Simulation summary

monoclinic hafnium oxide, Ba-Ti pair (Ba_Hf–Ti_Hf), charge -2, atom: Ba with 8 O at 2.38 to 3.26 Å, part of the defect | PBEsol ΔSCF on r2SCAN geometries (remark: such values missed their lab check, which had only other elements) | Ba 3d core-level binding energy shift relative to substitutional Ba on the Hf site in charge state -2: 0.39 eV